Calculated properties

[rev-vdW-DF2] Bi2CoNiO6 (space group P4mm), -1% uniaxial strain along [001]: mean transverse strain = 0.208 %
[DFT-PBEsol] Nb4InC3 (space group #194), uniaxial strain ε = +1.6% along [0001]: mean transverse strain = -0.337 %
[DFT-PBEsol] Hf2NbN3 (space group #164), uniaxial strain ε = +1.5% along [0001]: mean transverse strain = -0.472 %
[DFT-PBEsol] delafossite PtCoO2, uniaxial strain ε = +1% along [0001]: mean transverse strain = -0.286 %
[PBE+D3(BJ)] SnMoS4 (space group #187), uniaxial strain ε = +3% along [0001]: mean transverse strain = -0.087 %
[DFT-PBEsol] Mn3NiN (space group P4/mmm), -1% uniaxial strain along [110] (remark: doubtful): mean transverse strain = 0.294 %
[DFT-PBE] Sr3MgNb2O9 (space group #164), uniaxial strain ε = +1% along [11-20]: mean transverse strain = -0.244 %
[DFT-r2SCAN] δ′-NbN (space group #194), uniaxial strain ε = +0.8% along [1-100]: mean transverse strain = -0.278 %
[DFT-PBEsol] Sn3Si (space group #156), uniaxial strain ε = -0.75% along [0001]: mean transverse strain = 0.149 %
[DFT-PBEsol] YScGaN3 (space group P3m1), +2% uniaxial strain along [11-20]: mean transverse strain = -0.572 %
[DFT-PBE] MgZnO2 (space group #156), uniaxial strain ε = -0.5% along [1-100]: mean transverse strain = 0.173 %
[PBE+D3(BJ)] Mo2S3Te (space group #156), uniaxial strain ε = +4.5% along [0001]: mean transverse strain = -0.166 %
[DFT-PBEsol] BaAg2Pb (space group R-3m), -1% uniaxial strain along [0001]: mean transverse strain = 0.152 %
[DFT-r2SCAN] V4CN3 (space group #156), uniaxial strain ε = -0.75% along [11-20]: mean transverse strain = 0.267 %
[DFT-PBEsol] CoIrNi2Si8 (space group #166), uniaxial strain ε = +1% along [0001]: mean transverse strain = -0.299 %
[DFT-r2SCAN] YFe3 (space group #166), uniaxial strain ε = -0.75% along [0001]: mean transverse strain = 0.183 %
[DFT-PBE] TiMoN2 (space group #187), uniaxial strain ε = +1% along [0001]: mean transverse strain = -0.266 %
[DFT (LDA)] Al2PAs (space group #156), uniaxial strain ε = +3% along [0001]: mean transverse strain = -0.602 %
[DFT-PBEsol] Cu2Sc2S3Se (space group C2), -2% uniaxial strain along [100] (remark: doubtful): mean transverse strain = 0.970 %
[DFT-PBE] Sn3SiGe4 (space group #156), uniaxial strain ε = +3% along [0001]: mean transverse strain = -0.571 %
[PBE+D3(BJ)] Mo2Se3Te (space group #156), uniaxial strain ε = -1% along [11-20]: mean transverse strain = 0.185 %
[DFT-r2SCAN] Sn5Se2Te3 (space group #166), uniaxial strain ε = -2.4% along [0001]: mean transverse strain = 0.812 %
[DFT-PBEsol] NaLiS2 (space group #194), uniaxial strain ε = -0.8% along [1-100]: mean transverse strain = 0.238 %
[DFT-r2SCAN] Nb2CN (space group P4/nmm), -1.6% uniaxial strain along [001]: mean transverse strain = 0.272 %